Calculated properties

BiGaO3(010) slab (Pcca, orthorhombic) by r2SCAN → VBM depth below vacuum 4.88 eV